Calculated properties

| crystal | symmetry | method | result |
|---|---|---|---|
| ordered AgGa0.5Al0.5 | #15 | r2SCAN meta-GGA | interband imaginary permittivity ε″ at 3 eV 13; interband imaginary permittivity ε″ at 5 eV 3.2 |
| Nb5SnGe2 | #140 | r2SCAN meta-GGA | interband imaginary permittivity ε″ at 3 eV 14; interband imaginary permittivity ε″ at 5 eV 11 |
| Cs2HgSeBr6 | I4/mmm | r²SCAN+rVV10 | E_f -1.05 eV/atom |
| GeAsS | #52 | r²SCAN+rVV10 | bulk modulus B 29 GPa |
| Ba12PtAu5 | #12 | r²SCAN+rVV10 | net spin magnetisation including spin-orbit coupling 0.52 μB per formula unit |
| FeIr5Al6 | #65 | r2SCAN meta-GGA | Bader volume averaged over Fe sites 15.2 Å³; Bader volume averaged over Ir sites 23.3 Å³; Bader volume averaged over Al sites 4.2 Å³ |
| Y2Pd2Sn | #71 | r2SCAN meta-GGA | average Bader charge of Y 1.68 e; average Bader charge of Pd -1.29 e; average Bader charge of Sn -0.78 e |
| Sr2Pd2Pt | #15 | r2SCAN meta-GGA | atomic volume 23.0 Å^3/atom |
| La2Pt4AuP3 | #115 | r2SCAN meta-GGA | n(La 5d) per atom summed over filled states 2.1; La 5d-band center vs. EF (occupied states) -3.27 eV; n(La 4f) per atom summed over filled states 0.2; La 4f-band center vs. EF (occupied states) -2.28 eV; n(Pt 5d) per atom summed over filled states 8.8; Pt 5d-band center vs. EF (occupied states) -3.85 eV |
| Li4GdUO6 | C2 | r²SCAN+U | E_f -2.84 eV/atom |
| CsAgGeF6 | P312 | r2SCAN meta-GGA | Bader volume averaged over Cs sites 38.0 Å³; Bader volume averaged over Ag sites 22.1 Å³; Bader volume averaged over Ge sites 5.5 Å³; Bader volume averaged over F sites 15.9 Å³ |
| NaBiMnSe3 | P21/m | r²SCAN+rVV10 | Vzz(Na) 0.35 ×10²¹ V/m²; quadrupole asymmetry parameter for sodium 0.13; size of the Na NMR quadrupolar coupling CQ 0.888 MHz; highest nuclear quadrupole resonance frequency of sodium 0.445 MHz; Vzz(Bi) -14.6 ×10²¹ V/m²; quadrupole asymmetry parameter for bismuth 0.26 |